DFT results

tetragonal Ac2O2Te (#139) was studied in r2SCAN+rVV10, where its bulk modulus B equals 68 GPa.
Within HSE06 hybrid DFT, tetragonal KAuS (#139) is found to have a calculated minimum vertical gap between the valence and conduction bands of 2.84 eV and a calculated band gap including spin-orbit coupling of 2.08 eV.
orthorhombic AgAuHg (#40) was studied in r2SCAN+rVV10, where its ΔHf equals -0.01 eV per atom.
Within DFT (PBEsol), hexagonal Ti3SiB4 (#187) is found to have a ΔHf of -1.00 eV per atom.
Within r2SCAN meta-GGA, monoclinic Ag2CuF8 (#14) is found to have a density of 4.88 g/cm3, an energy relative to competing phases of 44 meV/atom and a cohesive energy per atom of 2.87 eV per atom.
Within r2SCAN meta-GGA, a (001)-oriented orthorhombic NbVB2 surface (#38) is found to have a surface energy of 3.57 J/m².
Within r2SCAN meta-GGA, monoclinic Li2MgNb4O8 (#10) is found to have a density of 5.73 g/cm3, an energy relative to competing phases of 36 meV/atom and a cohesive energy per atom of 6.19 eV per atom.
a (10-12)-oriented trigonal PtHfTiO6 surface (#149) was studied in r2SCAN+U, where its surface energy equals 1.56 J/m².
rhombohedral ZrNb7 (#166) was studied in r2SCAN meta-GGA, where its magnetic moment equals 0.00 Bohr magnetons per atom.
orthorhombic ZrSnO4 (#31) (temperature: 300, grain: 20) was studied in r2SCAN meta-GGA, where its largest principal value of the r2SCAN BTE lattice thermal conductivity tensor at 300 K equals 29.16 W/mK, its isotopically pure average lattice thermal conductivity at 300 K (r2SCAN, BTE) equals 23.45 W/mK, its four-phonon contribution to the total scattering rate of heat-carrying phonons at 300 K (BTE, r2SCAN) equals 4.0 %, its r2SCAN BTE mean free path Λ50 at 50% thermal conductivity accumulation at 300 K equals 56.0 nm, its lattice thermal conductivity along the a axis at 300 K from the Boltzmann transport equation with r2SCAN equals 29.16 W/mK and its lattice thermal conductivity along the b axis at 300 K (BTE, r2SCAN) equals 18.88 W/mK.
Within r2SCAN meta-GGA, hexagonal LaAlTeO6 (#188) is found to have a magnetic moment of 0.00 Bohr magnetons per atom.
hexagonal NaCoO2 (#186) was studied in r2SCAN+U, where its atomic volume equals 9.4 A^3/atom.